DFT results

DFT-PBE run on WHfCSi [R3m] finished: Fermi-surface average of vF = 3.764 10⁵ m/s
PBE+U run on KMnAs3O9 [P-6c2] finished: net spin moment = 0.00 Bohr magnetons per atom